| Compound | System | Method | Wiberg bond order from Ti to the ligand's sulfuryl O | Ti–O(oxo) WBI | Smallest Wiberg bond order among the Ti–OH2 bonds | WBI_max(Ti–OH₂) |
|---|---|---|---|---|---|---|
| [TiO(SO4)(H2O)4](aq) | distorted octahedral, singlet, ligand bound by 1 sulfuryl O; ligand, in any protonation state: sulfate | ωB97M-V/SMD//B3LYP-D4 with no outer waters | 0.61 | 2.01 | 0.17 | 0.38 |